[HSE06 + SOC] HfZrO4 (space group I41md), holes: thermopower at 600 K for a doping level of 1e+18 cm⁻³ = 664 μV K⁻¹, thermopower at 600 K for a doping level of 1e+19 cm⁻³ = 467 μV K⁻¹, thermopower at 600 K for a doping level of 1e+20 cm⁻³ = 272 μV K⁻¹, thermopower at 600 K for a doping level of 1e+21 cm⁻³ = 106 μV K⁻¹
[r2SCAN] tetragonal Cu2SrBaS2F2 (space group P4mm, tetragonal): ε(0) = 13.0
[r2SCAN] tetragonal Ag4SeS (space group P4mm, tetragonal): ΔHf = -0.11 eV/atom
[r2SCAN] beta-silylpotassium: mean force-constant self-term for K = 27 N/m, mean force-constant self-term for Si = 259 N/m, mean force-constant self-term for H = 93 N/m
[r2SCAN + SOC] monoclinic Ge2TeSe (space group Pm, monoclinic) (remark: The undoped crystal's own electrons and holes change the coefficient by 10 μV/K or more up to 10¹⁸ per cm³ at 300 K, up to 10¹⁹ at 600 K and up to 10²⁰ at 900 K, and the second set's often at heavier doping and lower temperature too. Those values hang on the gap, and on giving electrons and holes the same relaxation time. r2SCAN usually makes a gap too narrow. HSE06 gives these bands a gap of 0.11 eV): undoped Seebeck coefficient along the third-best conducting direction at 300 K = 93 μV K⁻¹, undoped Seebeck coefficient along the third-best conducting direction at 600 K = 2 μV K⁻¹, undoped Seebeck coefficient along the third-best conducting direction at 900 K = 9 μV K⁻¹
[r2SCAN] monoclinic silver antimony sulfide (space group C2/c, monoclinic), at 300 K: grain-interior phonon thermal conductivity parallel to a at 100 nm grain size = 0.65 W/mK, intragrain lattice thermal conductivity along b for a grain size of 100 nm = 0.47 W/mK, c-axis lattice thermal conductivity of a single 100 nm grain = 0.64 W/mK
[r2SCAN] K3LiSi4 (space group Pnma) (remark: without LO-TO splitting): highest optical phonon frequency at Γ = 497 1/cm
[r2SCAN] orthorhombic NaYCO3F2 (space group Pnma, orthorhombic): max. phonon frequency = 1653 1/cm, frequency of the uppermost LO branch as q → 0 = 1653 1/cm, phonon band center = 432 1/cm, Debye temperature from the mean phonon frequency = 828 K, largest phonon band gap = 306 1/cm, zero-point energy (ZPE) = 80.3 meV atom⁻¹
[HSE06] NiMnO2F2 (space group P2/c): electronic dielectric constant = 4.34, refractive index = 2.08, Δn = 0.403, optical reflectivity at photon energies below Eg = 0.124, optical polarizability = 7.63 Å³ per formula unit
[r2SCAN + SOC] MgZn2As2 (space group P-3m1) (remark: The undoped crystal's own electrons and holes change the coefficient by 10 μV/K or more up to 10¹⁹ per cm³ at 600 K and up to 10²⁰ at 900 K, and the second set's often at heavier doping and lower temperature too. Those values, of which some even have their sign reversed, hang on the gap, and on giving electrons and holes the same relaxation time. r2SCAN usually makes a gap too narrow. HSE06 gives these bands a gap of 0.58 eV): a-axis electrical conductivity per relaxation time σ/τ of the undoped material at 300 K = 0.0012 ×10¹⁸ per Ω m s, a-axis electrical conductivity per relaxation time σ/τ of the undoped material at 600 K = 0.17 ×10¹⁸ per Ω m s, a-axis electrical conductivity per relaxation time σ/τ of the undoped material at 900 K = 1.2 ×10¹⁸ per Ω m s, undoped conductivity σ along lattice vector c divided by scattering time τ at 300 K = 0.0012 ×10¹⁸ per Ω m s, undoped conductivity σ along lattice vector c divided by scattering time τ at 600 K = 0.18 ×10¹⁸ per Ω m s, undoped conductivity σ along lattice vector c divided by scattering time τ at 900 K = 1.2 ×10¹⁸ per Ω m s
[r2SCAN] anticotunnite magnesium silicide: rms vibrational amplitude of Mg in the a direction at 298 K = 0.115 Å, u_rms(Mg) along b at 298 K = 0.122 Å, r.m.s. amplitude of thermal vibration of Mg along the c-axis at T = 298 K = 0.107 Å, rms vibrational amplitude of Si in the a direction at 298 K = 0.101 Å, u_rms(Si) along b at 298 K = 0.106 Å, r.m.s. amplitude of thermal vibration of Si along the c-axis at T = 298 K = 0.092 Å
[r2SCAN+U and HSE06] rhombohedral VTaMg2O6 (space group R3, rhombohedral) (remark: signs depend on the cell's orientation): d11 = 2.1 pC/N, d14 = 1.9 pC/N, d15 = -5.7 pC/N, d22 = -0.2 pC/N, d31 = -1.5 pC/N, d33 = 3.4 pC/N
[r2SCAN] rocksalt barium monoxide (space group Fm-3m, cubic): rate of change of band-gap energy with temperature at 300 K = 0.04 meV/K, zero-point motion correction to the bandgap = -274 meV, band gap renormalization at 300 K = -225 meV, Eg(300 K) − Eg(0 K) = 49 meV, mean ε∞ = 3.90 [experiment: electronic permittivity = 3.9 (from n squared)]
[r2SCAN] Ag5MgSbO6 (space group P-31c): Froehlich coupling parameter of the electron polaron = 0.794, electron polaron binding energy Ep = 33 meV, electron-polaron mass m_pol = 0.42 mₑ, hole polaron coupling constant (Froehlich alpha) = 1.45, E_bind of the hole polaron = 61 meV, hole polaron effective mass = 1.5 mₑ
[r2SCAN] orthorhombic IrRu3O8 (space group Immm, orthorhombic), at 300 K: median mean free path of heat carriers = 180 nm, median phonon group velocity (heat-carrying modes) = 3.9 km s⁻¹, median phonon scattering time for heat-carrying modes = 37 ps
[r2SCAN] MgS (space group P63mc) (remark: signs depend on the cell's orientation): piezo constant e15 = -0.18 C/m2, piezo constant e31 = -0.20 C/m2, piezo constant e33 = 0.43 C/m2
[r2SCAN] orthorhombic IrRuO4 (space group Cmmm, orthorhombic) (remark: without LO-TO splitting): highest optical phonon frequency at Γ = 714 1/cm
[r2SCAN+rVV10] rhombohedral VBSe3 (space group R-3, rhombohedral), at 600 K: median phonon group velocity (heat-carrying modes, κ_max direction) = 2.2 km s⁻¹, median τ of heat-carrying phonons along the κ_max direction = 5.1 ps
[r2SCAN+rVV10] rhombohedral bismuth(III) telluride (space group R-3m, rhombohedral): r.m.s. amplitude of thermal vibration of Bi along the c-axis at T = 298 K = 0.134 Å, Bi RMS displacement ⊥ c at 298 K = 0.110 Å, r.m.s. amplitude of thermal vibration of Te along the c-axis at T = 298 K = 0.117 Å, Te RMS displacement ⊥ c at 298 K = 0.103 Å
[r2SCAN+rVV10 and r2SCAN] Cu2HgSiTe3S (space group Cm) (remark: signs depend on the cell's orientation): piezo constant e11 = 0.41 C/m2, piezo constant e12 = 0.19 C/m2, piezo constant e13 = 0.17 C/m2, piezo constant e15 = -0.38 C/m2, piezo constant e24 = 0.19 C/m2, piezo constant e26 = 0.03 C/m2
[r2SCAN + SOC] rhombohedral GaScO3 (space group R-3, rhombohedral), p-type transport: thermopower at 600 K for a doping level of 1e+18 cm⁻³ = 859 μV K⁻¹, thermopower at 600 K for a doping level of 1e+19 cm⁻³ = 660 μV K⁻¹, thermopower at 600 K for a doping level of 1e+20 cm⁻³ = 462 μV K⁻¹, thermopower at 600 K for a doping level of 1e+21 cm⁻³ = 265 μV K⁻¹
[r2SCAN] orthorhombic Nb2LiO5 (space group Cmcm, orthorhombic): temperature coefficient of resistivity at 300 K = 0.46 % per K, electrical resistivity at 77 K = 5.5 uOhm cm, 300 K resistivity of a 8 nm line along the most conductive of the three axes = 33 uOhm cm, current-weighted electron mean free path at 300 K = 6.7 nm, Drude momentum relaxation time at 300 K = 18 fs, electronic thermal conductivity LσT at 300 K (Wiedemann–Franz) = 9.6 W/mK
[r2SCAN] tetragonal NiCo4 (space group I4/m, tetragonal): max. phonon frequency = 279 1/cm, phonon band center = 198 1/cm, Debye temperature from the mean phonon frequency = 381 K, largest phonon band gap = 0 1/cm, zero-point energy (ZPE) = 36.9 meV atom⁻¹, cv at 298 K = 0.391 J/g·K
[r2SCAN+rVV10] Cd2SnGeAs4 (space group I-4) (remark: may be too low, without LO-TO splitting): max. phonon frequency = 265 1/cm